formula  symmetry  system  functional  remark  result  measured
Ge8S2Se5Te  Pm  uniaxial strain ε = +1% along [100]  DFT (LDA)  -  hole mass (harmonic mean over directions) 0.421 m_e  -
Na2TaNbO6  P4/mmm  -  DFT-PBE  doubtful  hole mass (harmonic mean over directions) 1.660 m_e  -
HfWO5  I4mm  -  DFT-r2SCAN  doubtful  hole mass (harmonic mean over directions) 1.583 m_e  -
Sn5O6  P21/c  uniaxial strain ε = +1.2% along [001]  vdW-DF-cx  -  hole mass (harmonic mean over directions) 0.783 m_e  -
ZnS  P63mc  +3% biaxial strain in (0001), no Poisson relaxation  DFT-PBEsol  -  hole mass (harmonic mean over directions) 0.360 m_e; energy relative to the unstrained cell 17.79 meV/atom; mean in-plane stress, positive in tension 4.955 GPa  unstrained ZnS (phase not stated): hole mass = 0.59 m_e
Zn2GaAl3O8  R-3m  -  mBJ  doubtful  hole mass (harmonic mean over directions) 1.473 m_e  -
GeSe  -  sheet, +1.6% uniaxial strain along a shortest lattice vector  WC  -  hole mass (harmonic mean over directions) 0.116 m_e  -
TaN  I41md  (001) biaxial strain, ε = +2%  DFT-PBEsol  -  hole mass (harmonic mean over directions) 0.185 m_e; energy relative to the unstrained cell 21.87 meV/atom; mean in-plane stress, positive in tension 15.95 GPa  -
SiGe  P-3m1  uniaxial strain ε = -4.5% along [0001]  DFT-r2SCAN  -  hole mass (harmonic mean over directions) 0.245 m_e; energy relative to the unstrained cell 27.34 meV/atom; uniaxial stress, positive in tension -9.082 GPa  -
gamma-WO3  -  -  DFT-PBEsol  doubtful  hole mass (harmonic mean over directions) 1.875 m_e  -
MgPb2S3  Pmn21  -  DFT-PBEsol  doubtful  hole mass (harmonic mean over directions) 0.449 m_e  -
LuTaO4  I-4m2  -  DFT-r2SCAN  -  hole mass (harmonic mean over directions) 2.857 m_e  -
WTeO6  P4mm  -  revPBE  doubtful  hole mass (harmonic mean over directions) 1.628 m_e  -
tausonite (SrTiO3)  -  uniaxial strain ε = +2% along [001]  DFT-PBE  doubtful  hole mass (harmonic mean over directions) 1.221 m_e  -
ReO3-type AlF3  -  (001) biaxial strain, ε = -3%  DFT (LDA)  doubtful  hole mass (harmonic mean over directions) 2.132 m_e  -
defect chalcopyrite CdGa2Se4  I-4  (001) biaxial strain, ε = -1%  rSCAN  -  hole mass (harmonic mean over directions) 0.348 m_e  -